Computed values

formation of [Al(C2H5NO2)(OH)(H2O)4]²⁺ from [Al(H2O)6]³⁺ and C2H4NO2⁻ in aqueous solution with release of H2O, ligand, in any protonation state: glycinate; ωB97M-V/SMD//B3LYP-D4 with no outer waters (remark: this method missed its lab check; the method's mean absolute error on like measurements is 8.1 log units); log10 of the binding constant at 25 °C 19.1; standard Gibbs energy of reaction at 25 °C -109.1 kJ/mol
the aqueous equilibrium [Ni(C3H2O4)(H2O)4] + C3H2O4²⁻ ⇌ [Ni(C3H2O4)2(H2O)2]²⁻ + 2 H2O, ligand, in any protonation state: malonate; r²SCAN-D4/SMD//B3LYP-D4 with no outer waters (remark: the same calculation in ωB97M-V/SMD missed its lab check; the method's mean absolute error on like measurements is 8.8 log units); log10 of the binding constant at 25 °C 10.1
formation of [Ru(H2PO4)(H2O)5]²⁺ from [Ru(H2O)6]³⁺ and H2PO4⁻ in aqueous solution with release of H2O, ligand, in any protonation state: phosphate; LC-ωPBE-D3(BJ)/SMD//B3LYP-D4 with no outer waters (remark: the same calculation in ωB97M-V/SMD missed its lab check; the method's mean absolute error on like measurements is 8.8 log units); log10 of the binding constant at 25 °C 11.4
ligand-exchange equilibrium [Ru(H2O)6]³⁺ + S2O3²⁻ ⇄ [Ru(S2O3)(H2O)5]⁺ + H2O in aqueous medium, ligand, in any protonation state: thiosulfate; LC-ωPBE-D3(BJ)/SMD//B3LYP-D4 with no outer waters (remark: the same calculation in ωB97M-V/SMD missed its lab check; the method's mean absolute error on like measurements is 8.8 log units); log10 of the binding constant at 25 °C 28.1